First-principles data

Mg2CdS2Se in Cmc21, (010) surface, 3.6 Å film by MS0 -> calculated direct band gap 3.608 eV